Calculated properties

1. amorphous 5:1:3 indium-gallium-zinc oxide, O atom (neighbours In at 2.05 Å (which has 5 O), Zn at 2.05 Å (4 O), Zn at 2.06 Å (4 O), In at 2.16 Å (5 O); 2.5 Å from the defect) at an O vacancy (charge +2; the missing O was bonded to 2 In and 2 Zn; nearest metals In at 2.3 Å, In at 2.5 Å, Zn at 2.5 Å, Zn at 2.7 Å and Zn at 2.8 Å): r²SCAN (remark: not checked against measurements; a learned potential made the glass; includes a lasting rearrangement of the glass; without the cell's charged background, about 0.2 eV higher per unit of positive charge; with the core hole its sign may differ) initial-state O 1s core-level binding energy shift relative to the O average in the defect-free film 0.95 eV, ΔE_B(O 1s, initial state) with respect to the same site in the defect-free cell 1.33 eV
2. reaction Rh(C2H4)2(Cp)* → Rh(C2H4)2* + (Cp)* on Rh(111) precovered with 1.9 (Cp) per nm², 1.57 nm² cell: rev-vdW-DF2 (remark: this method missed its lab check on clean surfaces' barriers; any barrier to entering the layer is left out; only an estimate, as no saddle converged) transition-state energy relative to the gas-phase reactant -0.18 eV
3. (0001) face of hexagonal-phase La2O3 after hydroxylation, with OH at an areal density of 10.0 nm⁻², C atom (bonded to H and 2 O, and to O of the surface) of intact adsorbed HCOOH, coverage 0.83 per nm²: r2SCAN ΔSCF on r2SCAN+rVV10 geometries (remark: not checked against measurements; one of several forms of this termination; the surface is metastable, as it has a lower form; at best metastable, as a reacted form is lower; a bond of the surface opens) ΔBE_i(C 1s) vs. gas-phase HCOOH, C bonded to H and 2 O -0.90 eV
4. amorphous 3:2:1 indium-gallium-zinc oxide, O atom (bonded to 2 In, 1 Ga and 1 Zn at 2.01 to 2.11 Å), defect-free, quenched sample 7: r²SCAN (remark: such values missed their lab check; a learned potential made the glass) ¹⁷O C_Q 2.45 MHz, asymmetry parameter of the nuclear quadrupole interaction 0.72
5. gas-phase dissociative electron attachment e⁻ + BBr3(NHMe2) → BBr2(NHMe2) + Br⁻: CCSD(T)//ωB97X-D3(BJ) (remark: not checked against measurements) thermodynamic threshold energy at 0 K 0.85 eV
6. Nb on W's site beside O on Se's site in free-standing monolayer 2H-WSe2: r2SCAN+rVV10 (remark: such values missed their lab check) E(−/0) - E_VBM 0.47 eV, E_CBM - E(−/0) 1.23 eV, ε(0/-1) vs. vacuum -4.88 eV
7. H interstitial in amorphous In-Hf-Zn-O (In:Hf:Zn = 3:1:2), 145-atom sample no. 2, Fermi level at the conduction band minimum, against ½H2: HSE06 (relaxed in HSE06) (remark: a learned potential made the glass; the activation energy is too high, to judge by measurements on In-Ga-Zn oxides) formation energy of the most stable site plus percolation barrier for migration, charge +1 0.44 eV
8. bare β-Si3N4 (0001) surface, surface Si atom (bonded to 3 N, and to N of the adsorbate; 0.3 Å below the adsorbate-free surface's top heavy atom; one of 3 alike) beside intact adsorbed ZrCp(NMe2)3, coverage 0.67 per nm²: HSE06 ΔSCF on r2SCAN+rVV10 geometries (remark: its lab check passed, but had no case like this; the surface is metastable, as it has a lower form; partly dissociated, with a bond stretched by over 18%) Si 2p3/2 BE (vs. E_vac of the adsorbate-free surface, one-point calibration to experiment) 107.07 eV, ΔBE(Si 2p3/2) vs. the substrate peak 0.26 eV
9. alpha-gallium mononitride, Ta(i), net spin 0 μB at charge +5 and 1 μB at charge +4: HISS (remark: the same atoms are lower as another defect; an unsure charge correction; such values missed their lab check) vertical emission energy for radiative capture of an electron by the defect in charge state +5 2.25 eV, vertical optical transition energy for electron ionization at q = +4 3.85 eV, vertical transition energy for radiative hole capture, initial charge state +4 0.21 eV, E_abs for hole photoemission to the valence band from q = +5 (vertical) 1.81 eV
10. reaction Ru(chd)(CO)3* → Ru(chd)(CO)2* + CO* on Ru/Si-terminated CsCl-type RuSi(110), chd: 1,3-cyclohexadiene: harmonic transition-state theory on r2SCAN+rVV10//rev-vdW-DF2 (remark: the same calculation in rev-vdW-DF2 missed its lab check on barriers) decadic logarithm of the forward rate coefficient in s⁻¹ at 200 °C 9.8, log10(k_rev/s⁻¹) at 300 °C, per site at unit coverages -1.4, log10 of the reaction probability per incident gas molecule at 300 °C 0.0
11. boron nitride (space group #216), Co(B), charge +1, spin 1/2, about Cs symmetry, nucleus: N with 3 B at 1.52 to 1.56 Å and 1 Co at 1.74 Å, 1.74 Å from the atom with the most spin: HSE isotropic hyperfine parameter A_iso of ¹⁴N 10.8 MHz, ¹⁴N anisotropic hyperfine constant b (A∥ = a + 2b) 8.14 MHz, ¹⁴N nuclear quadrupole coupling constant -0.78 MHz, nuclear quadrupole coupling asymmetry η 0.45, Voronoi spin population of the atom 0.115 electrons, spin-up minus spin-down s occupation in the atom's PAW sphere 0.005 electrons
12. post-reaction complex for the gas-phase ligand metathesis Ir(CH3)F5 + Al(CH3)3 → Ir(CH3)2F4 + Al(CH3)2F, quartet: ωB97M-V//ωB97X-D3(BJ) (remark: not checked against measurements; strong spin-orbit coupling is left out) enthalpy at 298 K with respect to the infinitely separated reactants -472.6 kJ mol⁻¹
13. amorphous 2:3:1 indium-gallium-zinc oxide, In atom (bonded to 6 O at 2.14 to 2.43 Å), defect-free, quenched sample 5: HSE06 on r2SCAN geometries (remark: such values missed their lab check, which had only other elements; a learned potential made the glass) C_Q (e²qQ/h) of ¹¹⁵In 227 MHz
14. α-cristobalite SiO2(101) with 4.9 single silanols per nm², surface O atom (bonded to H and Si, and to Ga of the adsorbate; level with the adsorbate-free surface's top heavy atom) beside the adsorbed product of the step O-Ga(NMe2)2* + H → O-Ga(NMe2)* + HNMe2 (earlier: Ga(NMe2)3 monomer binds at O-H and loses NMe2 as HNMe2), coverage 0.61 per nm²: PBEsol ΔSCF on r2SCAN+rVV10 geometries (remark: its lab check passed, but had no case like this; the product may have lower forms) O 1s BE (vs. E_vac of the adsorbate-free surface, one-point calibration to experiment) 539.24 eV, ΔBE(O 1s) vs. the substrate peak 1.30 eV
15. magnesium monoxide (space group #225), (Na(Mg)–Na(Mg)) defect complex, charge -1, spin 1/2, about C2v symmetry, nucleus: Mg with 6 O at 2.07 to 2.19 Å, 2.19 Å from the atom with the most spin, mean of 2 alike: PBEsol on HSE06 geometries (remark: HSE06, which gave the structure, may spread the hole too far; the isotropic part lacks core polarization) ²⁵Mg Fermi contact term a_iso 1.52 MHz, b(²⁵Mg) = (A∥ − a)/2 -0.12 MHz
16. single Ir adatom at a close-packed step on vicinal V(110): GGA-PBEsol adsorption energy difference between the foot of the step and the terrace (step minus terrace, negative if the step is favored) -0.753 eV
17. dissociation of adsorbed NH2NH into adsorbed NH2N and H on Pt(111): harmonic transition-state theory on optB88-vdW//rev-vdW-DF2 (remark: the same calculation in rev-vdW-DF2 missed its lab check on barriers) decadic logarithm of the forward rate coefficient in s⁻¹ at 200 °C 0.9, decadic logarithm of the forward rate coefficient in s⁻¹ at 300 °C 3.1, decadic logarithm of the forward rate coefficient in s⁻¹ at 400 °C 4.7, log10(k_rev/s⁻¹) at 300 °C, per site at unit coverages 1.6
18. otherwise clean (110)-oriented InAs surface, reaction C2H5* → H* + C2H4(g) (β-hydride elimination; the group's β H atom goes to a surface As atom that is three or more bonds from its site) at two bonded surface atoms (In-C2H5 and bare As), 1.57 nm² cell: HSE06-D3(BJ)//r2SCAN+rVV10 (remark: not checked against measurements) E_a from the start of the path 1.43 eV, reverse barrier height with respect to the products in their adsorbed state 0.88 eV
19. Langmuir–Hinshelwood step MoO2Br2* + Al* → MoO2Br* + AlBr* on the (321) surface of Mo precovered with 5.4 Al per nm², 1.11 nm² cell: harmonic transition-state theory on r2SCAN+rVV10//rev-vdW-DF2 (remark: the same calculation in rev-vdW-DF2 missed its lab check on clean surfaces' barriers; it may split as it lands; may be too fast, as any rise to the separated fragments isn't counted) log10 of the forward rate constant in s⁻¹ at 200 °C, per site at unit coverages 8.5, log10 of the forward rate constant in s⁻¹ at 300 °C, per site at unit coverages 9.2, log10 of the forward rate constant in s⁻¹ at 400 °C, per site at unit coverages 9.7
20. adsorbate-free NiAl(110), ordered monolayer of the thiol C6HF5S (R-SH → RS* + ½ H2, R = pentafluorophenyl), 3.46 molecules per nm², 2 per cell: rev-vdW-DF2 (remark: not checked against measurements) per-molecule reaction energy ΔE_r (from the uncoated surface and gaseous reactant, ΔE_r < 0 favorable) -1.36 eV, area-normalized reaction energy with respect to the uncoated substrate and the vapor (negative values favorable) -4.7 eV/nm², bare-substrate work function 4.91 eV
21. an O vacancy near the interface of SiO2 on GaN(1-100), 3.9 Å into the amorphous SiO2 from interface 1, at a site bonded to 2 Si: HISS (remark: one site in one model; the same calculation in HSE06 missed its lab check) E_t − E_v (+2/0), GaN 1.32 eV
22. inward diffusion of O at the Si-terminated PtSi(011) surface, axes b < a < c, 1.3 O atoms/nm², from its most stable site up to 2.37 Å deep to that 2.37 to 4.73 Å deep: BEEF-vdW + harmonic transition-state theory on rescaled rev-vdW-DF2 geometries and vibrations (remark: not checked against measurements; metastable, as a structure with a displaced host atom lies lower) log₁₀ rate constant (s⁻¹) at 200 °C -1.2, log₁₀ rate constant (s⁻¹) at 300 °C 1.3, log₁₀ rate constant (s⁻¹) at 400 °C 3.0
23. clean NiO(100) slab, reaction Ni* + 2 HCl(g) + PMe3(g) → Ni vacancy holding 2 H + NiCl2(PMe3)(g) at a top Ni atom (originally bonded to 5 O), 1.38 nm² cell: rev-vdW-DF2//r2SCAN+rVV10 (remark: not checked against measurements; a structure isn't fully relaxed; another spin state is close in energy) energy change of the overall reaction per etched atom -1.76 eV
24. wurtzite AlN:Hf with 6.25% cation-site substitution and 2.08% of cation sites vacant for charge compensation, (0001) film at +2% biaxial strain, one quasi-random Al44Hf3N48 cell, uniform polarization reversal through the layered hexagonal structure: r2SCAN+rVV10 mean anion shift relative to the cation sublattice 1.071 Å, effective anion charge averaged over the switching path -3.01 e
25. gaseous InCl2(dmae), name: dichloro(2-dimethylaminoethoxo)indium: G0W0@ωB97X-D3(BJ)//ωB97X-D3(BJ) IE of occupied level 1, numbered from the top with degenerate levels merged 9.9 eV
26. tungsten at the coincidence-lattice interface of copper (111) with the titanium-terminated (111) face of TiN, one solute atom per 0.66 nm², matched at 4:3 surface cells, rotated by 30°, TiN strained by -2.4% and -2.4%: r²SCAN (remark: not checked against measurements; an idealized interface, with no sites tried inside the TiN; the conductor would break within itself first) free-surface segregation energy of a solute from a substitutional site in bulk Cu to the Cu fracture surface (negative if bound) 0.04 eV
27. bare Ir(111), band of the C-H stretch of CH bonded to two C and Ir (the lower in wavenumber of 2 such; one mode per cell) at the reacting site before the step C5H5* + H* → CpH (earlier: CpH dissociates at a bond to H), 1.0 nm² cell: GGA-PBEsol (remark: such values missed their lab check in r2SCAN+rVV10) harmonic frequency 3048 cm^-1
28. amorphous Al2O3 with 7.2×10¹⁴ OH/cm², reaction O-H* + WF6 → O-WF5* + HF (first ligand exchange), 1.11 nm² cell: r2SCAN+rVV10 (remark: this method missed its lab check on barriers; one patch of a glass that a learned potential made; other bonds change too) forward reaction barrier from the adsorbed state 0.38 eV, TS energy vs. separated reactants -1.04 eV, reverse barrier height with respect to the products in their adsorbed state 0.42 eV, energetic span δE, max(E_j − E_i) with state j after state i, desorption included 0.64 eV
29. the aqueous reaction Si(OH)3(OC(O)(CH3)) + H3PO4 → CH3COOH + Si(OH)3(OP(O)(OH)2), undissociated molecules at 1 mol/L in pure water, no explicit solvent: LC-ωPBE-D3(BJ)/SMD//B3LYP-D4 (remark: checked against only a few measurements) ΔG_rxn at 25 °C -18.5 kJ mol⁻¹
30. Si–Si bond cleavage in the SiGe cluster model SiF3-Si(SiH3)2GeH3 by HF2⁻ in aqueous solution, 3 further explicit waters, etchant at 1 mol/L, associative path: LC-ωPBE-D3(BJ)/SMD//B3LYP-D4 (remark: this method missed its lab check) free energy of the pre-reaction complex with respect to the isolated reactants at 25 °C 25.5 kJ mol⁻¹, Gibbs free energy of the first intermediate (adduct) relative to the separated reactants at 25 °C -11.5 kJ mol⁻¹, free energy of the Si–F bond-forming/H-transfer transition state TS2 at 25 °C relative to the reactants at infinite separation 14.9 kJ mol⁻¹, second-intermediate free energy referenced to the free reactants (adduct, 25 °C) -0.7 kJ mol⁻¹, Gibbs free energy of the Si–Si-cleavage TS3 relative to the free reactants at 25 °C 41.7 kJ mol⁻¹, Gibbs free energy change ΔG from the free reactants to the 3rd intermediate (bond broken, central atom bearing a new group) at 25 °C 18.0 kJ mol⁻¹
31. one Cr atom on free-standing monolayer 1H-WS2 with two neighbouring empty S columns: r2SCAN+rVV10 (remark: this method missed its lab check) transition-state energy for penetration relative to the free atom -0.49 eV, energy of the penetration transition state referenced to the adatom on the pristine sheet 0.55 eV
32. amorphous In-Zn-O with In:Zn = 5:1, O atom (bonded to 3 In; to 4 In without the defect; 2.93 Å from the defect) at interstitial H (charge -1; as a hydroxyl; nearest metals Zn at 2.2 Å, In at 2.4 Å, In at 2.5 Å, In at 2.7 Å and In at 3.1 Å): HSE06 on r2SCAN geometries (remark: such values missed their lab check; a learned potential made the glass; the structure isn't a minimum in HSE06; it may ionize in a larger cell; metals trap two of the electrons, and in HSE06 such forms are almost never as stable as charge +1; includes a lasting rearrangement of the glass) ¹⁷O C_Q 3.13 MHz